DFT results

(101)-oriented CoNb2 surface (I4/mcm), 5.7 Å film by PET-OMat-S (machine-learned potential) → surface energy 2.35 J/m²
NTiZr (Pmmn) by PBEsol → bulk modulus 161 GPa
Ir2Yb (Fd-3m), neutral Yb monovacancy (VYb), 24-atom cell, Yb-rich by r2SCAN → formation energy 4.69 eV
Cr3Si-type AlNb3, Nb-site Au (AuNb), 1 in 24 by PET-OMat-S (machine-learned potential) → substitution energy -0.28 eV